CsKBe$_2$Br$_6$ (#8), +1.5% biaxial strain in the (100) plane by DFT (PBEsol) => strain energy 1.459 meV atom⁻¹, average of the two in-plane principal stresses (tension taken as positive) 0.471 GPa
La$_3$Y$_3$InGa$_2$Ge$_3$ (#5), +3% biaxial strain in the (001) plane by PET-OMat-S (machine-learned potential) => strain energy 17.77 meV atom⁻¹, average of the two in-plane principal stresses (tension taken as positive) 3.426 GPa
InAl$_3$P$_3$Sb (#25), -3% biaxial strain in the (001) plane by r2SCAN meta-GGA => strain energy 16.07 meV atom⁻¹, average of the two in-plane principal stresses (tension taken as positive) -3.723 GPa
SnSiGe2 (Pmm2), -2.4% uniaxial strain along [100], other dimensions held by HSE06 hybrid DFT => strain energy 6.518 meV atom⁻¹, uniaxial stress (+ tensile, − compressive) -3.575 GPa
Sr3CaBr8 (I4/mmm), +3% uniaxial strain along [001], other dimensions held by DFT (PBEsol) => strain energy 5.590 meV atom⁻¹, uniaxial stress (+ tensile, − compressive) 1.833 GPa
Hf$_4$RhIn (#123), +2.4% biaxial strain in the (001) plane by HSE06 hybrid DFT (remark: doubtful) => strain energy 7.686 meV atom⁻¹
Hf$_2$Zr$_2$S$_3$Se$_5$ (#156), -1.5% biaxial strain in the (0001) plane by r²SCAN+D3(BJ) => strain energy 5.413 meV atom⁻¹, average of the two in-plane principal stresses (tension taken as positive) -2.443 GPa
ordered In$_{0.6}$Al$_{0.4}$P (#119), -1% biaxial strain in the (001) plane by DFT (PBEsol) => strain energy 1.506 meV atom⁻¹, average of the two in-plane principal stresses (tension taken as positive) -1.047 GPa